DFT results

KPbMnBr6 (P-31c) was studied in r2SCAN+U+rVV10, where its Pb spin moment magnitude (with SOC) equals 0.16 Bohr magnetons, its Mn spin moment magnitude (with SOC) equals 4.55 Bohr magnetons and its total spin moment M_spin with spin–orbit coupling (SOC) equals 4.02 μB per formula unit. BaIrO2 (Cmcm) was studied in DFT (r2SCAN), where its Ir spin moment magnitude (with SOC) equals 0.15 Bohr magnetons. Within DFT (r2SCAN), Y7Co2Bi2 (Imm2) is found to have a Co spin moment magnitude (with SOC) of 1.36 Bohr magnetons. CuPuBr5 (C2/c) was studied in r2SCAN+rVV10, where its Cu spin moment magnitude (with SOC) equals 0.19 Bohr magnetons, its Pu spin moment magnitude (with SOC) equals 4.08 Bohr magnetons and its total spin moment M_spin with spin–orbit coupling (SOC) equals 3.88 μB per formula unit. HfMnAl5 (P4/mmm) was studied in DFT (r2SCAN), where its Mn spin moment magnitude (with SOC) equals 2.28 Bohr magnetons. Within r2SCAN+U, Ba3CdPu2O9 (P321) is found to have a Pu spin moment magnitude (with SOC) of 2.55 Bohr magnetons. Within r2SCAN+U, RbNaUCl6 (P-31c) is found to have a U spin moment magnitude (with SOC) of 1.77 Bohr magnetons and a total spin moment M_spin with spin–orbit coupling (SOC) of 1.90 μB per formula unit. Within DFT (r2SCAN), NaPbPdO4 (C2/c) is found to have a Pd spin moment magnitude (with SOC) of 0.52 Bohr magnetons. Within r2SCAN+U, CsPb2CeCl8 (P2/m) is found to have a Ce spin moment magnitude (with SOC) of 0.98 Bohr magnetons and a total spin moment M_spin with spin–orbit coupling (SOC) of 0.99 μB per formula unit. Within r2SCAN+U, TlFeBr2F (P4/mmm) is found to have a Fe spin moment magnitude (with SOC) of 3.36 Bohr magnetons. Within r2SCAN+U, Ba3Mn2HfO9 (P63/mmc) is found to have a Mn spin moment magnitude (with SOC) of 2.59 Bohr magnetons. Ba2CrThTe7 (Pnma) was studied in r2SCAN+rVV10, where its Cr spin moment magnitude (with SOC) equals 3.11 Bohr magnetons. Within DFT (r2SCAN), CeAgPb (P63mc) is found to have a Ce spin moment magnitude (with SOC) of 1.07 Bohr magnetons. Within DFT (r2SCAN), Ra3Am2O7 (I4/mmm) is found to have an Am spin moment magnitude (with SOC) of 4.46 Bohr magnetons. Zr2MnIr4Si3 (P-4m2) was studied in DFT (r2SCAN), where its Mn spin moment magnitude (with SOC) equals 3.04 Bohr magnetons. Within r2SCAN+U, Sr2NpPuO6 (P21/c) is found to have a Np spin moment magnitude (with SOC) of 2.47 Bohr magnetons, a Pu spin moment magnitude (with SOC) of 3.42 Bohr magnetons and a total spin moment M_spin with spin–orbit coupling (SOC) of 6.72 μB per formula unit. Within r2SCAN+U, Mg2HfVO6 (P1) is found to have a V spin moment magnitude (with SOC) of 0.77 Bohr magnetons and a total spin moment M_spin with spin–orbit coupling (SOC) of 1.00 μB per formula unit. BiFeSe (Pbca) was studied in DFT (r2SCAN), where its Fe spin moment magnitude (with SOC) equals 2.97 Bohr magnetons. Within r2SCAN+U, BiCdFeO4 (Cmcm) is found to have a Fe spin moment magnitude (with SOC) of 3.71 Bohr magnetons and an O spin moment magnitude (with SOC) of 0.14 Bohr magnetons. Within r2SCAN+U, Sr2YWO6 (C2/m) is found to have a W spin moment magnitude (with SOC) of 0.41 Bohr magnetons. GdRhPt (Imma) was studied in DFT (r2SCAN), where its Gd spin moment magnitude (with SOC) equals 7.11 Bohr magnetons and its total spin moment M_spin with spin–orbit coupling (SOC) equals 7.18 μB per formula unit. MgVPt14 (P4/mmm) was studied in DFT (r2SCAN), where its V spin moment magnitude (with SOC) equals 1.02 Bohr magnetons. RbAgPuTe2S (P21/m) was studied in r2SCAN+rVV10, where its Pu spin moment magnitude (with SOC) equals 4.15 Bohr magnetons. Within r2SCAN+rVV10, Cm2TeS2 (P-3m1) is found to have a magnitude of the Cm spin magnetic moment with spin-orbit coupling of 6.50 Bohr magnetons.